Compound, Symmetry, Case, Theory, Result
VNa2KSe4, I-42m, "(1 0 0) slab, film thickness 7.5 Å", r2SCAN, theoretical band gap E_g 1.47 eV
GaTiF5, C2/c, "La_{Ti} center, 1 of 4 replaced", PBEsol, highest spin magnetic moment among all atomic sites 0.350 Bohr magnetons